TiMoPdSi3 (space group Amm2) / MACE-MPA-0 (machine-learned potential) / E_f: -0.37 eV/atom